Calculated properties

Formula & Case & Method & Remark & Result \\
\hline
a vacancy of O at the 180° domain wall on (100) in polar orthorhombic (Pca21) Hf0.5Zr0.5O2 & with the tetragonal pattern reversed and the polar layers in register, cations ordered in planes that alternate along c, charge +2, defect at (0.25, 0.75, 0.25) of the non-polar parent's cell, 3-fold O site, one defect per 51 Å² of wall & HSE06 on r²SCAN+rVV10 geometries & not checked against measurements; the wall slides freely from some places; the wall is held partway through a step, so it depends on the defects' spacing; uncorrected for its images' field, which can attract the wall & defect–wall interaction energy, with attraction counted as positive 1.201 eV \\
formation of Al(N(CH$_{3}$)$_{2}$)* and Cl* from Al(N(CH$_{3}$)$_{2}$)Cl* on the Al-terminated (110) facet of Al$_{3}$Ti & - & harmonic transition-state theory on rev-vdW-DF2 & this method missed its lab check on barriers & log10(k$_{f}$/s⁻¹) at 200 °C 3.7; log10(k$_{f}$/s⁻¹) at 300 °C 5.3; log10(k$_{f}$/s⁻¹) at 400 °C 6.4; log10(k$_{rev}$/s⁻¹) at 300 °C, per site at unit coverages 13.0 \\
the reaction Mo((CH3)3CN)(NH3)* → Mo(NH3)* + (CH3)3CN* on Mo/N-terminated β-Mo2N(001) & - & harmonic transition-state theory on rev-vdW-DF2 & this method missed its lab check on barriers; the program warned about an electronic state; the barrier may be too low, as DFT didn't follow the whole path & log10(k$_{f}$/s⁻¹) at 200 °C 3.5; log10(k$_{f}$/s⁻¹) at 300 °C 5.3; log10(k$_{f}$/s⁻¹) at 400 °C 6.6; log10(k$_{rev}$/s⁻¹) at 300 °C, per site at unit coverages 5.2 \\
SiO2 on the polar faces of Al0.25Ga0.75N & model's 28 N atoms bonded to three Ga and one Al in the Al0.25Ga0.75N in a stack & PBEsol on HSE06 geometries & atoms' shifts narrowly missed their lab check; one small model of the interface & average initial-state nitrogen 1s core-level binding energy shift with respect to the mean line position within the Al$_{0.25}$Ga$_{0.75}$N -0.08 eV; lowest initial-state contribution to the nitrogen 1s chemical shift from the mean peak position inside the Al$_{0.25}$Ga$_{0.75}$N -0.56 eV; N 1s core-level BE shift (initial state, highest value, relative to the mean inside the Al$_{0.25}$Ga$_{0.75}$N) 0.17 eV \\
amorphous InGaZnO$_{4}$ & O atom (bonded to 1 In, 1 Ga and 2 Zn; 2.48 Å from the defect) at an O vacancy holding one H (charge +1; as H on metal; the missing O was bonded to 3 In and 1 Ga; nearest metals Ga at 1.9 Å, In at 2.2 Å, In at 2.4 Å, In at 2.6 Å and Ga at 3.6 Å) & LAK on r²SCAN geometries & such values missed their lab check; a learned potential made the glass & ¹⁷O quadrupole coupling constant (C_Q) 1.90 MHz \\
gaseous InMe2(O2CH) & name: (formato)dimethylindium & ωB97M-V without VV10//ωB97X-D3(BJ) & not checked against measurements & static isotropic electronic polarizability α$_{iso}$ 11.6 Å3 \\
Cl at the Σ13 symmetric tilt grain boundary of fcc Cu with boundary plane (320) and tilt axis [001] & 1 solute atom per 0.69 nm² & GGA-PBEsol & only its sign in r2SCAN was checked against measurements & Rice-Wang strengthening energy per solute atom (positive = strengthening, negative = embrittling), solute in its most stable site on either fracture surface -3.03 eV \\
the reaction SiCl4* → SiCl3* + Cl* on Ni/Si-terminated NiSi(111) precovered with 2.6 Si per nm² & 1.16 nm² cell & RPBE//rev-vdW-DF2 & - & apparent activation barrier, referenced to the gas-phase reactant 1.11 eV \\